Calculated properties

Formula & Symmetry & Theory & κ$_{ph}$,a (300 K, r2SCAN BTE) [W/(m·K)] & Component of the lattice thermal conductivity tensor along b at room temperature (DFT-r2SCAN, BTE) [W/(m·K)] & c-axis phonon thermal conductivity κ$_{ph}$ at room temperature (Boltzmann transport equation, r²SCAN meta-GGA) [W/(m·K)] & Thermal-conductivity-weighted median phonon mean free path at room temperature from r2SCAN BTE calculations [nm] & Average lattice thermal conductivity κ$_L$ at room temperature without isotope scattering (Boltzmann transport equation, r2SCAN) [W/(m·K)] & Four-phonon scattering rate of heat-carrying phonons normalized to their total rate at room temperature (Boltzmann equation, r2SCAN functional) [%] \\
\hline
MgAl4SiP6 & I212121 & r2SCAN meta-GGA & 43.95 & 46.97 & 32.76 & 211.0 & 41.81 & 7.2 \\
SnCdRbCsTe$_4$ & I222, No. 23 & r²SCAN+rVV10 & 0.64 & 0.65 & 1.22 & 16.2 & 0.84 & 9.9 \\
Sn$_3$RbSb$_3$ & Cmc2$_1$, No. 36 & r2SCAN meta-GGA & 1.25 & 0.19 & 0.32 & 9.9 & 0.59 & 17.9 \\
InAuZn$_2$Te$_4$ & Pmn2$_1$, No. 31 & r2SCAN meta-GGA & 1.01 & 0.62 & 0.94 & 41.7 & 0.86 & 25.9 \\